## Zr13Pt2 intermetallic [No. 2]
r²SCAN results
Vzz at the Pt nucleus: 5.66 ×10²¹ V/m²
EFG asymmetry parameter η at the Pt site: 0.93